| crystal | symmetry | system | functional | remark | result |
|---|---|---|---|---|---|
| holmium stannate pyrochlore | - | (111) slab | DFT (r2SCAN) | may be polar | surface formation energy 1.6 J m-2 |
| Ca2Pd4Ga3 | Cmce | (021) surface | DFT (r2SCAN) | - | surface formation energy 1.1 J m-2 |
| La3InO6 | Cmc21 | interstitial Na | the study of a defect (r²SCAN, against HSE06's band edges, with one trapped carrier's self-interaction removed) | - | E_f(defect) at EF = (EV + EC)/2 for the most favorable chemical potentials 0.80 eV; interstitial formation energy at mid-gap (elemental reference) -0.34 eV |
| Ba-Mg-Al compound Ba2Mg15Al2 | R-3m | - | r²SCAN+rVV10 | - | magnetic moment per atom 0.0 μ_B/atom |
| KAgZrS3 | Cmc21 | no spin | r²SCAN+rVV10 | - | calculated electronic band gap 1.4 eV |
| YAlSe3 | Pm | - | G₀W₀@r²SCAN, before the exciton | - | calculated G₀W₀ quasiparticle gap (excitonic effects neglected) 3.19 eV |
| calcium lanthanum phosphide Ca3LaP3 | P2_13 | - | DFT (r2SCAN) | - | magnetic moment per atom 0.0 μ_B/atom |
| TlAg7Cd16Ga8S32 | Cm | - | r²SCANh | - | calculated electronic band gap 1.8 eV |
| rhenium iron silicide ReFeSi | P3m1 | - | DFT (r2SCAN) | - | max. atomic moment 2.66 Bohr magnetons; magnetization 0.00 T; unsigned degree of spin polarisation at EF 0.00 %; min(E_non-FM) − EFM -42 meV per magnetic atom |
| ilmenite-type calcium stannate | - | ion: Li, by: interstitial, directions: 1 | a learned potential (on structures that it relaxed and DFT didn't) | - | MLIP migration barrier of interstitial Li along the lowest-energy path 1.67 eV |
| Na15TlPt8H16F64 | C2 | - | DFT (r2SCAN) | - | average volume per atom 12 Å³ per atom |
| Nb7Co6 | R-3m | (10-14) surface | DFT (r2SCAN) | - | workfunction 4.1 eV |